crystal, symmetry, method, result
Sc2ZnSnO6, P-6m2, HSE06 hybrid DFT, calculated band gap E_g 1.7 eV
MnCo2P2O8, P2_1/c, r2SCAN meta-GGA, maximum atom-resolved spin moment 4.590 μ_B